Relaxed structures from a DFT study of these cases:
- bulk polar (Pca21) ZrO2; stress-free
- bulk fluorite-type CoSi2; stress-free
- a shorted capacitor of polar (Pca21) ZrO2 (001) between Co-ended CoSi2(001) electrodes; 8 cation planes thick, fluorite-type CoSi2 strained to fit the film, abrupt single-domain model

They can include metastable forms, forms that only their symmetry keeps from distorting, and reference structures, such as a clean host or a free molecule. Many lattices were held, and may come from another functional. Learned potentials proposed many of the starting structures, and made any amorphous part.

A periodic stack of film and electrode (16 Co, 64 O, 24 Si and 32 Zr atoms), relaxed in r2SCAN+rVV10 with its third lattice vector free:
136
Lattice="5.2694 5.0591 0 -5.2694 5.0591 0 0.0182 -5.0559 29.8727" pbc="T T T"
Zr 2.425 2.679 0.019
Zr -0.21 4.892 0.019
Zr 5.059 4.892 0.019
Zr 2.425 7.738 0.019
O 0.651 1.605 0.57
O -1.983 5.966 0.571
O 3.286 5.965 0.571
O 0.651 6.664 0.57
O -1.295 3.571 1.263
O -3.93 3.998 1.263
O 1.34 3.998 1.263
O -1.294 8.63 1.263
Zr 0.135 2.591 2.546
Zr -2.499 4.974 2.548
Zr 2.77 4.974 2.548
Zr 0.135 7.65 2.546
O -0.701 0.852 3.131
O 1.933 1.653 3.131
O -0.701 5.911 3.131
O 1.933 6.712 3.131
O -1.413 3.566 3.78
O 3.856 3.565 3.78
O -4.048 3.997 3.78
O 1.221 3.997 3.78
Zr -0.194 -0.111 5.085
Zr -2.829 2.612 5.084
Zr 2.441 2.613 5.084
Zr -0.194 4.948 5.085
O 0.636 1.65 5.652
O -1.999 5.909 5.65
O 3.27 5.909 5.65
O 0.636 6.709 5.652
O -1.281 3.562 6.318
O 3.989 3.562 6.318
O -3.915 3.997 6.318
O 1.354 3.997 6.318
Zr 0.144 2.606 7.614
Zr -2.491 4.952 7.614
Zr 2.778 4.952 7.614
Zr 0.144 7.665 7.614
O -0.685 0.842 8.173
O 1.95 1.656 8.173
O -0.685 5.901 8.173
O 1.95 6.715 8.174
O -1.404 3.559 8.851
O 3.866 3.559 8.851
O -4.038 3.998 8.851
O 1.231 3.998 8.851
Zr -0.197 -0.107 10.141
Zr -2.831 2.606 10.141
Zr 2.438 2.606 10.141
Zr -0.197 4.952 10.141
O -2.017 0.827 10.676
O 0.618 1.671 10.676
O -2.017 5.886 10.676
O 0.618 6.73 10.676
O -1.291 3.553 11.386
O 3.979 3.553 11.386
O -3.926 4.005 11.386
O 1.344 4.005 11.386
Zr 0.151 2.603 12.66
Zr -2.485 4.955 12.66
Zr 2.784 4.955 12.66
Zr 0.15 7.662 12.66
O -0.637 0.787 13.126
O -3.272 1.712 13.126
O 1.998 1.712 13.126
O -0.637 5.847 13.126
O 1.257 -1.036 13.92
O -1.378 3.536 13.92
O 3.891 3.536 13.92
O 1.257 4.023 13.92
Zr -0.215 -0.089 15.138
Zr -2.85 2.591 15.139
Zr 2.42 2.591 15.139
Zr -0.215 4.97 15.138
O -2.141 0.689 15.429
O 3.129 0.689 15.43
O 0.494 1.813 15.43
O 0.494 6.872 15.43
O 1.283 -1.006 16.466
O -1.352 3.509 16.466
O 3.917 3.509 16.466
O 1.283 4.053 16.466
Zr 0.148 -2.525 17.504
Zr -2.487 -0.03 17.504
Zr 2.782 -0.03 17.504
O -0.503 0.618 17.483
O -3.137 1.886 17.484
O 2.132 1.886 17.485
Zr 0.148 2.534 17.504
O -0.503 5.677 17.484
Co -0.167 0.017 19.248
Co -2.798 2.498 19.247
Co 2.471 2.499 19.248
Co -0.165 5.075 19.249
Si -1.48 -1.273 20.537
Si 1.157 -1.266 20.53
Si -1.48 3.785 20.535
Si 1.158 3.793 20.534
Si -4.124 1.257 20.62
Si -1.487 1.264 20.623
Si 1.145 1.257 20.62
Si 3.783 1.264 20.622
Co -0.157 -2.515 21.986
Co -2.794 -0.023 21.986
Co 2.475 -0.024 21.985
Co -0.158 2.544 21.987
Si -4.113 1.256 23.332
Si -1.478 1.263 23.33
Si 1.156 1.256 23.332
Si 3.791 1.263 23.329
Si -1.479 -1.272 23.367
Si 1.157 -1.267 23.368
Si -1.479 3.787 23.367
Si 1.158 3.791 23.368
Co -0.167 0.055 24.766
Co -2.801 2.463 24.767
Co 2.469 2.463 24.767
Co -0.168 5.115 24.766
Si -1.49 -1.265 25.967
Si 1.144 -1.275 25.966
Si -1.49 3.794 25.967
Si 1.144 3.784 25.966
Si -4.124 1.263 26.29
Si -1.49 1.252 26.293
Si 1.145 1.263 26.289
Si 3.779 1.252 26.293
Co -0.186 -2.324 27.489
Co -2.822 -0.218 27.489
Co 2.448 -0.218 27.489
Co -0.186 2.735 27.489
O -1.539 -1.32 28.61
O 1.095 -1.222 28.61
O -1.54 3.738 28.61
O 1.095 3.837 28.61
